{"formula": "CaBe(CO3)2", "sg": "C2/c", "xc": "HSE06", "computed band gap [eV]": 6.98}
{"formula": "indium oxyfluoride", "sg": "Fddd", "xc": "r²SCAN", "formation energy [eV/atom]": -2.30}